Calculated properties

- trimethylgallium adsorbed on an adsorbate-free Ru(10$\bar{1}$0) surface, molecular adsorption, coverage 1.09 nm⁻²: vdW-DF2 (remark: the same calculation in r2SCAN+rVV10 missed its lab check; at best metastable, as a reacted form is lower in r2SCAN+rVV10) E$_{ads}$ (negative for stable adsorption) -0.43 eV